{"formula": "Mn4NiO8", "sg": "C2/m", "xc": "r²SCAN+U shifted to the HSE06 gap", "onset of direct absorption at 1 per μm [eV]": 3.36, "calculated onset above band gap [eV]": 0.63, "onset of direct absorption at 10 per μm [eV]": 3.73, "direct absorption at 589 nm [per μm]": 0.00, "efficiency of an ideal solar cell 0.5 μm thick by direct absorption [%]": 1.9}